First-principles data

According to DFT (r2SCAN), the (111) surface of Pd5CoTi2 [#47] has a work function of 4.47 eV.
According to DFT (r2SCAN), the (110) surface of Sn2AgTe3 [#123] has a work function of 4.69 eV.
At the DFT (r2SCAN) level, the (011) surface of In4Pt2Sc5 [#55] shows a work function of 3.59 eV.
According to DFT (r2SCAN), the (100) surface of Mg7VO8 [Fm-3m] has a work function of 3.00 eV.